Computed values

| Formula | System | Theory | Remark | Result |
|---|---|---|---|---|
| BuSH adsorbed on α-cristobalite SiO2(101) with 2.4 OSiMe3 and 2.4 OH per nm² | molecularly adsorbed at 0.61 per nm² | ωB97M-V//r2SCAN+rVV10 | not checked against measurements; distant slab atoms move, so it may depend on the cell's size; one of several forms of this termination | E_ads (negative for stable adsorption) -0.64 eV |
| V_O defect in amorphous In-Ga oxide, In/Ga = 2/1 | average over sites | HSE06 + transition-state theory with r2SCAN prefactors | a learned potential made the glass; not checked against measurements | base-10 logarithm of the transition-state-theory rate (per second) for the lowest-barrier vacancy hop, q = +2, 100 °C 5.6; base-10 logarithm of the transition-state-theory rate (per second) for the lowest-barrier vacancy hop, q = +2, 250 °C 7.7; base-10 logarithm of the transition-state-theory rate (per second) for the lowest-barrier vacancy hop, q = +2, 400 °C 8.8 |
| non-crystalline In–Ga–Zn oxide with [In]:[Ga]:[Zn] = 2:2:1 | Ga atom (bonded to 4 O at 1.85 to 1.87 Å), quenched, defect-free, sample ID 6 | LAK on r2SCAN geometries | such values missed their lab check; a learned potential made the glass | nuclear quadrupole coupling constant C_Q of ⁷¹Ga 17.2 MHz |
| hydroxylated monoclinic HfO2(-111) (2.3 terminal OH and 2.3 bridging OH per nm²) with adsorbed Si2H6 | molecularly adsorbed at 0.76 per nm² | r2SCAN+rVV10 | - | shortest interfacial H-Hf bond, adsorbate H to substrate Hf 2.07 Å; shortest interfacial Si-O bond, adsorbate Si to substrate O 1.72 Å; largest-magnitude change in Si-H bond length on adsorption (signed) 0.238 Å; largest change in Si-Si bond length on adsorption 0.000 Å |